Calculated properties

[DFT (LDA)] (110) Ba2AuP surface (Fm-3m), 8.3 Å thick layer (remark: doubtful: it includes the strain energy of another functional's geometry): surface energy γ = 0.6 J/m²
[WC] (110) Au3Cu2 surface (I4/mmm), 6.0 Å thick layer (remark: doubtful: it includes the strain energy of another functional's geometry): surface energy γ = 1.7 J/m² [experiment: Cu0.4Au0.6 (alloy): mean surface energy 0.91 J/m² (1123 K)]
[hybrid DFT (HSE06)] (11-20) ScHf2N3 surface (P-3m1), 9.5 Å thick layer (remark: doubtful: it includes the strain energy of another functional's geometry): surface energy γ = 3.0 J/m²
[hybrid DFT (HSE06)] (11-20) Mo2C surface (R-3m), 8.9 Å thick layer (remark: doubtful: it includes the strain energy of another functional's geometry): surface energy γ = 3.5 J/m²
[vdW-DF2] (110) Sc5Co4Pd surface (P4/mmm), 8.7 Å thick layer (remark: doubtful: it includes the strain energy of another functional's geometry): surface energy γ = 1.5 J/m²
[DFT-PBEsol] (010) Zn2HfO4 surface (Pbam), 9.6 Å thick layer: surface energy γ = 0.5 J/m²
[DFT-PBEsol] (010) YHfNi2Al4 surface (Amm2), 4.1 Å thick layer: surface energy γ = 1.9 J/m²
[PET-OMAD-S (machine-learned potential)] (100) ScTi2PtN surface (I4/mcm), 5.7 Å thick layer: surface energy γ = 1.9 J/m²
[MACE-MPA-0 (machine-learned potential)] Ru3Co2 (P-3m1), (10-10) surface, 9.1 Å film: surface energy γ = 2.4 J/m²
[MACE-MPA-0 (machine-learned potential)] (10-10) FeCo5 surface (P-62m), 7.4 Å thick layer: surface energy γ = 2.6 J/m²
[DFT-PBEsol] (010) KCaBrI2 surface (P2_1/m), 4.6 Å thick layer: surface energy γ = 0.1 J/m²
[SevenNet-0 (machine-learned potential)] (10-10) MgScPd4Ga2 surface (R-3m), 3.8 Å thick layer: surface energy γ = 1.3 J/m²
[TM] MgZn2N2 (P-3m1), (11-20) surface, 9.9 Å film (remark: doubtful: it includes the strain energy of another functional's geometry): surface energy γ = 1.9 J/m²
[PET-OMat-S (machine-learned potential)] KAuCl4 (P21/c), (001) surface, 18.1 Å film: surface energy γ = 0.1 J/m²
[DFT (r2SCAN)] (110) Sc4ZrRu5 surface (P4/mmm), 4.5 Å thick layer: surface energy γ = 2.1 J/m²
[r2SCAN+D3(BJ)] BeHg3S4 (I-42m), (100) surface, 11.2 Å film: surface energy γ = 0.7 J/m²
[hybrid DFT (HSE06)] (100) CaLa2Ni2 surface (Cmmm), 4.1 Å thick layer (remark: doubtful: it includes the strain energy of another functional's geometry): surface energy γ = 0.8 J/m²
[DFT-PBEsol] (11-20) Co3AgCu2 surface (P3m1), 5.1 Å thick layer: surface energy γ = 1.9 J/m²
[DFT (r2SCAN)] (100) Al2BP2As surface (I-4m2), 9.1 Å thick layer: surface energy γ = 0.9 J/m²
[rev-vdW-DF2] TiWB2 (Pmc21), (010) surface, 4.5 Å film (remark: doubtful: it includes the strain energy of another functional's geometry): surface energy γ = 4.1 J/m²
[DFT (r2SCAN)] (001) ZrGa2Al3 surface (C2/c), 11.7 Å thick layer: surface energy γ = 0.8 J/m²
[PET-OMat-S (machine-learned potential)] (100) Cs5HBr4 surface (I4/mmm), 10.1 Å thick layer: surface energy γ = 0.1 J/m²
[DFT-PBEsol] (100) Cd3Zn2S2Te3 surface (Imm2), 8.6 Å thick layer: surface energy γ = 0.3 J/m²
[r2SCAN+rVV10] (001) Nb2Ni7 surface (C2/m), 11.7 Å thick layer: surface energy γ = 2.9 J/m²
[DFT-PBEsol] (001) SrNi4P2 surface (P4_2/mnm), 7.0 Å thick layer: surface energy γ = 1.6 J/m²
[DFT (r2SCAN)] (100) MnNi3 surface (I4/mmm), 3.5 Å thick layer: surface energy γ = 2.3 J/m²
[DFT (LDA)] (001) LiCaAs surface (Pnma), 11.8 Å thick layer (remark: doubtful: it includes the strain energy of another functional's geometry): surface energy γ = 0.9 J/m²
[HISS] (010) Mg2MnGaN4 surface (Pmn2_1), 11.4 Å thick layer (remark: doubtful: it includes the strain energy of another functional's geometry): surface energy γ = 1.4 J/m²
[DFT (r2SCAN)] (010) Mg5La6Ag surface (Cmmm), 16.5 Å thick layer: surface energy γ = 0.9 J/m²
[DFT-PBEsol] (11-20) Ti2GeN surface (R-3m), 4.5 Å thick layer: surface energy γ = 2.0 J/m²
[HSE12s] (11-20) CuGeAsS surface (R3m), 9.6 Å thick layer (remark: doubtful: it includes the strain energy of another functional's geometry): surface energy γ = 0.6 J/m²
[DFT-PBEsol] (010) YWN3 surface (Ama2), 21.7 Å thick layer: surface energy γ = 1.0 J/m²